With rev-vdW-DF2, we obtain for the band of the antisymmetric C-H stretch of CH3 bonded to N (the lower in wavenumber of 2 such; one mode per cell) at the reacting site after the step O-H* + SiMe3(NMe2) → O-SiMe2(NMe2)* + CH4 on amorphous SiO2 with 4.1 OH per nm² (1.5 nm² cell) (remark: one small patch, and a learned potential made the glass; the product may have lower forms) a mean length of the bonds involved in the stretch of 1.104 Å.
Calculations on the band of the Si-H stretch of SiH bonded to three Si (3 modes per cell) at the reacting site before the step Si-H* + SiMe3(NMe2) → Si-SiMe3* + HNMe2 on Si(110) with each topmost Si atom capped by a single H (1.3 nm² cell) with PBEsol yield a mean length of the bonds involved in the stretch of 1.508 Å.
With r2SCAN+rVV10, we obtain for the band of the Ru-O stretch of O bonded to Mo and Ru (one mode per cell) at the reacting site after the step MoOCl4 → MoOCl3* + Cl* on bare Ru(0001) surface (1.0 nm² cell) (remark: the product may have lower forms) a mean length of the bonds involved in the stretch of 2.069 Å, a Cartesian interatomic force constant along the bond of 6.7 eV/Å² and a relative weight of the specified vibration in the band of 76 %.
Calculations on the band of the C-C stretch of CH bonded to two C and Hf (mixed with the bend of CH bonded to two C and Hf; the highest in wavenumber of 3 such; one mode per cell) at the reacting site after the step N-H* + Hf(MeCp)2Me(OMe) → N-Hf(MeCp)2(OMe)* + CH4 on β-phase Si3N4 (0001) surface with areal densities of 6.0 NH2/nm² and 6.0 NH/nm² (1.5 nm² cell) with PBEsol (remark: the product may have lower forms) yield a mean length of the bonds involved in the stretch of 1.418 Å.
Calculations on the band of the Al-O stretch of OH bonded to two Al (mixed with the bend of OH bonded to two Al; motion of the slab's own bonds; the higher in wavenumber of 2 such; one mode per cell) at the reacting site after the step O-H* + MoOCl4 → O-MoOCl3* + HCl on hydroxylated α-Al2O3(0001) surface with 15.3 bridging OH groups per nm² (1.4 nm² cell) with PBEsol (remark: the product may have lower forms) yield a mean length of the bonds involved in the stretch of 1.787 Å.
With rev-vdW-DF2, we obtain for the band of the O-H stretch of OH bonded to Ge (3 modes per cell) at the reacting site before the step O-H* + Hf(NEtMe)4 → O-Hf(NEtMe)3* + HNEtMe on OH/H-terminated Ge(100)-(2×1) (one of each per dimer, all OH on the same side of the dimer row) (1.3 nm² cell) a mean length of the bonds involved in the stretch of 0.976 Å.
Calculations on the band of the N-H stretch of hydrogen-bonded NH bonded to three Al (one mode per cell) at the reacting site after the step N-H* + HfCl4 → N-HfCl3* + HCl on saturated AlN(10-10) with one Al–NH2 bond per topmost Al and one N–H bond per topmost N (0.9 nm² cell) with rev-vdW-DF2 (remark: the product may have lower forms) yield a mean length of the bonds involved in the stretch of 1.051 Å.